First-principles data

DD-r2SCAN gives a Mo_C center in C (Fd-3m, #227) (total magnetization (μB): 2 for q = 0, 1 for q = -1) (remark: such values missed their lab check) a vertical emission energy if radiative (electron capture at charge 0) of 1.29 eV, a vertical photoionization energy (electron release from charge -1) of 1.35 eV, a vertical emission energy if radiative (hole capture at charge -1) of 4.24 eV and a vertical photoionization energy (hole release from charge 0) of 4.30 eV.

r2SCAN+rVV10 gives the reaction Ge2H6 → GeH2* + H* + GeH3* (in which further bonds part too) on buckled-dimer p(2×2) phase of the clean Si0.5Ge0.5 (100) face (cell footprint 1.22 nm²) (remark: not checked against measurements; one random arrangement of the alloy; other bonds change too) a reaction energy (from the separated reactants to the adsorbed products) of -2.17 eV.

ωB97M-V//ωB97X-D3(BJ) gives the electron-induced dipolar dissociation of gaseous SnBrI into I⁻ and SnBr⁺ (remark: not checked against measurements) a thermochemical threshold energy at 0 K of 6.73 eV.

r2SCAN+rVV10 predicts that the reaction Cl* + H* → HCl(g) (recombinative desorption) at two neighbouring atoms of a step's edge (Si-Cl and Si-H) on 4H-polytype SiC, (000-1) surface with bilayer steps, remaining dangling bonds terminated by H (cell cross-section 2.62 nm² parallel to the surface) (remark: this method missed its lab check on barriers; a spin crossing wasn't calculated; no saddle was found) has an activation barrier of 4.14 eV.

r²SCAN gives polar Pca2₁ HfO2 containing Ba on 3.12% of cation sites together with compensating O-site vacancies on 1.56% of O sites ((001) film, in-plane biaxial strain +2%, a single quasi-random Hf31BaO63 configuration) (remark: not checked against measurements) a mean static permittivity (at fixed strain) of 25.4, a static permittivity normal to the film (at fixed strain) of 26.6, a mean optical permittivity of 4.66, a static permittivity along the long axis a (at fixed strain) of 21.1, a static permittivity along b (at fixed strain) of 28.4 and a static permittivity along the polar axis c (at fixed strain) of 26.6.

LAK on r2SCAN geometries predicts that an In atom (neighbours O at 2.10, 2.16, 2.16, 2.27 and 2.36 Å; H at 1.84 Å; nearest metal Ga at 2.85 Å; 1.84 Å from the defect) at an O vacancy holding two H (charge 0; as two H on metals; the missing O was bonded to 3 In and 1 Zn; nearest metals Zn at 2.1 Å, In at 2.2 Å, In at 2.3 Å, In at 2.5 Å and Zn at 3.1 Å) in amorphous In-Ga-Zn-O (In:Ga:Zn = 4:2:3) (remark: such values missed their lab check, which had only other elements; a learned potential made the glass) has a quadrupole coupling C_Q of ¹¹⁵In of -262 MHz and a field-gradient asymmetry η of 0.86.

r2SCAN+rVV10 gives H2O adsorbed on amorphous Si3N4 (F: 4.3 nm⁻², NH: 4.3 nm⁻²) (molecular adsorption, coverage 0.86 nm⁻²) (remark: one small patch, and a learned potential made the glass; the surface is metastable, as it has a lower form; at best metastable, as a reacted form is lower in r2SCAN+rVV10) a deformation energy of the surface of 0.07 eV, a deformation energy of the adsorbate of 0.00 eV, an interaction energy of the deformed adsorbate and surface of -0.69 eV, a nonlocal dispersion term of the adsorption energy of -0.11 eV, a zero-point energy change on adsorption of 0.09 eV and a highest harmonic wavenumber of the adsorbate of 3826 cm-1.

GGA-PBEsol predicts that the band of the S-H stretch of SH bonded to Ge (4 modes per cell) on Ge(100)-(2×1) with 0.5 ML SH and 0.5 ML H (one of each on every dimer, SH all on one side of the row) (cell covering 1.3 square nanometres) has a mean length of the stretching bonds of 1.364 Å.

ωB97M-V/SMD//B3LYP-D4 predicts that the aqueous cleavage of the Si-N bond of Si(CH3)3-NHSiH3 (a cluster model of SiCN) by water (3 further explicit waters, in pure water, direct path with no adduct) (remark: this method missed its lab check; ωB97M-V's Si-N barriers are far below those from measured etch rates) has a gas-phase electronic part of the Gibbs energy barrier at 25 °C of 129.2 kJ/mol, a continuum solvation part of the Gibbs energy barrier at 25 °C of -59.6 kJ/mol, a zero-point part of the Gibbs energy barrier at 25 °C of 5.3 kJ/mol, a thermal enthalpy part of the Gibbs energy barrier at 25 °C of -1.3 kJ/mol and an entropic (-TΔS) part of the Gibbs energy barrier at 25 °C of 47.1 kJ/mol.

RPBE gives an adsorbed Rh monomer on Ru(0001) with a complete H adlayer occupying the threefold fcc sites (remark: the same calculation in r2SCAN+rVV10 missed its lab check on barriers; it has partly or wholly broken a bond of the surface) a hopping diffusion barrier in the easiest direction of 0.413 eV.

HSE gives an interstitial H defect in the near-interface region of a HfO2/SiO2/Si0.75Ge0.25(001) stack with the Si0.75Ge0.25 strained to match Si (1.6 Å into the amorphous SiO2 from interface 1, the upper (001) face of Si0.75Ge0.25 against SiO2, bonded to 1 O at charge +1, bonded to 1 Si at charge -1) (remark: one site in one model) a net spin moment (charge state 0) of 1 μB, an intrinsic atomic orbital (IAO) charge of the H atom (charge state 0) of 0.01 e and a largest Hirshfeld spin of one atom, on H (charge state 0) of 0.74 μB.

dielectric-dependent range-separated hybrid r2SCAN gives free-standing h-BN monolayer with an S adatom a most stable charge with Fermi level in mid gap of 0.00 e, a highest stable charge of 1 e and a lowest stable charge of -1 e.

r2SCAN+rVV10 gives a short-circuited Rh(111)/ZrO2(111)/Rh(111) capacitor with the film in the ferroelectric Pca2_1 phase (6 cation layers thick, fcc Rh strained to match the film, abrupt interfaces, single domain, polarization referenced to cubic fluorite) (remark: the same calculation in HSE06 missed its lab check) an electron barrier (interface that the polarization points away from) of 1.89 eV, an electron barrier (interface that the polarization points toward) of 2.01 eV, a hole barrier (interface that the polarization points away from) of 2.49 eV and a hole barrier (interface that the polarization points toward) of 2.37 eV.

LAK gives Ta2Si (I4/mcm) (r2SCAN structure) a mean Fermi velocity of 4.84 ×10⁵ m/s.

LAK on r2SCAN geometries gives an In atom (bonded to 5 O at 2.09 to 2.19 Å) in InGaZnO4 quenched into the amorphous state at 3 K ps⁻¹ (quenched sample no. 8, free of defects) (remark: such values missed their lab check, which had only other elements; a learned potential made the glass; the sign means little, as η is near 1) a quadrupole coupling C_Q of ¹¹⁵In of 157 MHz.

optB88-vdW//r2SCAN+rVV10 gives the reaction O-H* + Ru(tmm)(CO)3 → O-Ru(CO)3(tmm·H)* (Ru(tmm)(CO)3 = tricarbonyl(trimethylenemethane)ruthenium) at a full inhibitor layer of (dimethylamino)trimethylsilane (bound by SiMe3(NMe2) + H* → SiC3H9* + C2H7N; 2.7 per nm²), less one molecule per cell, on amorphous MoO3 with 4.1 OH per nm² (a model of molybdenum's native oxide) (1.46 nm² cell) (remark: not checked against measurements; from a constrained structure, not a true saddle; one patch of a glass that a learned potential made) a transition-state energy (relative to the separated reactants) of -0.37 eV and a shift of the transition-state energy by the inhibitor (inhibited less uninhibited surface, each at its best site) of -0.37 eV.